compound & symmetry & case & method & refractive index at 589 nm with excitons & observed \\
\hline
GaGeO$_{3}$ & P$\bar{3}$1m & uniaxial strain ∥ [11$\bar{2}$0]: -3.6%, transverse dimensions constant & HSE06+BSE & 1.942 & - \\
K2NiF4-type Ca$_{2}$SiO$_{4}$ & - & - & HSE06+BSE & 1.877 & Ca2SiO4 (larnite): refractive index 1.715 (at 589 nm, single tabulated value) \\
NaGaO2 & I-42d & -3% biaxial strain in the (100) plane & HSE06+BSE & 1.861 & - \\
Mg$_{5}$HgO$_{6}$ & P2/m & - & HSE06+BSE & 2.009 & - \\
BaZnO$_{2}$ & P3$_{1}$21 & - & HSE06+BSE & 2.058 & - \\
SrAl$_{2}$O$_{4}$ & Fd$\bar{3}$m & - & HSE06+BSE & 1.885 & SrAl2O4 (P21): refractive index 1.663 (at 589 nm, greatest principal value) \\
SnO & Pmn21 & +1% biaxial strain in the (001) plane & HSE06+BSE & 3.129 & unstrained SnO (P4/nmm): refractive index 2.78 (at 589 nm) \\
SrSiO$_{3}$ & Pm$\bar{3}$m & uniaxially strained by +3% along [110] & HSE06+BSE & 2.003 & unstrained SrSiO3 (monoclinic): refractive index 1.599 (at 589 nm, smaller of two listed indices) \\